First-principles data

According to r2SCAN, ordered Ga₀.₇₅Al₀.₁₂₅In₀.₁₂₅As₀.₈₇₅Sb₀.₁₂₅ (Cm, #8) (-1.5% uniaxial strain along [001]) has a longest distance from Sb to its first shell of neighbours of 2.736 Å and a mean transverse strain of 0.343 %. According to r2SCAN, AuSi4Sb2 (C2/m) (+2% biaxial strain in the (001) plane) has a longest distance from Sb to its first shell of neighbours of 3.113 Å and a strain normal to the (001) plane of -1.083 %. According to r2SCAN, InGa₂P₂Sb (Imm2, #44) (+1.5% biaxial strain in the (010) plane) has a longest distance from Sb to its first shell of neighbours of 2.773 Å and a strain normal to the (010) plane of -0.776 %. According to r2SCAN, GaIn₅As₃Sb₃ (Pmm2, #25) has a longest distance from Sb to its first shell of neighbours of 2.835 Å. At the HSE06 level, CaAgSb (Pnma, #62) (+0.5% biaxial strain in the (001) plane) shows a longest distance from Sb to its first shell of neighbours of 3.307 Å and a strain normal to the (001) plane of -0.406 %. At the r2SCAN+D3(BJ) level, Sb2O3 (P21/m) (at 8 GPa) shows a longest distance from Sb to its first shell of neighbours of 2.016 Å and a change in volume of -16.86 %. According to r2SCAN, ordered Sr₂Mg₀.₅Zn₀.₅Sb₂ (Cm, #8) (-1.5% biaxial strain in the (001) plane) has a longest distance from Sb to its first shell of neighbours of 3.422 Å and a strain normal to the (001) plane of 1.745 %. According to r2SCAN, Al3In3P2N3Sb (Pmm2) (+0.5% biaxial strain in the (100) plane) has a longest distance from Sb to its first shell of neighbours of 2.714 Å and a strain normal to the (100) plane of -0.464 %. At the PBEsol level, ordered ZnSn₀.₅Ge₀.₅As₀.₅Sb₁.₅ (P1, #1) shows a longest distance from Sb to its first shell of neighbours of 2.820 Å. According to r2SCAN, ordered In₃P₀.₅Sb₁.₅Bi (Cm, #8) (+3% uniaxial strain along [001]) has a longest distance from Sb to its first shell of neighbours of 2.962 Å and a mean transverse strain of -0.837 %. At the r2SCAN+rVV10 level, Pb₄Sb₆S₁₃ (P1, #1) shows a longest distance from Sb to its first shell of neighbours of 3.393 Å. At the HSE06+D3 level, Sb2STe2 (P2/m) (-2% uniaxial strain along [010]) shows a longest distance from Sb to its first shell of neighbours of 3.196 Å and a mean transverse strain of 0.576 %.